Simulation summary

Compound & Symmetry & System & Method & Remark & Calculated band gap [eV] & experimental value \\
\hline
ordered W₀.₅Mo₀.₅O₃ & P4cc & biaxially strained by -0.5% in the (100) plane & PBE0@PBE & - & 3.1 & - \\
SnSiO4 & Pmn21 & -1% biaxial strain in the (001) plane & HSE06@PBE & - & 3.7 & - \\
Sr2TlAsI2 & P-6m2 & - & HSE & - & 0.7 & - \\
BaCdOSe & Cmcm & - & GGA-PBE & - & 1.0 & - \\
MoTiCN & Pm & - & optB86b-vdW & - & 0.0 & - \\
Ca3AsSb & Pmm2 & +2% biaxial strain in the (001) plane & LDA & - & 0.7 & - \\
Y2TaNbO8 & P2 & at 12 GPa & LDA & - & 3.5 & - \\
Au₇InO₄ & C2/m & - & HSE03 & - & 1.1 & - \\
Ti₂ZrHfSe₈ & Pm & - & PBE0 & doubtful: the step to a band edge, which was taken from another method's bands, may not hold here & 1.6 & - \\
YGdAs₂ & R3̄m & - & r²SCAN & - & 0.0 & - \\
ZrS₂ (zirconium(IV) sulfide) & - & free-standing 2D crystal, uniaxially strained by +2% along a shortest lattice vector & HSE & - & 2.1 & - \\
cubic strontium titanium oxide & - & +1.6% (001) biaxial strain, out-of-plane dimension fixed & GW (G₀W₀@PBE) & - & 3.3 & unstrained SrTiO3 (cubic perovskite, Pm-3m): band gap = 3.1 eV \\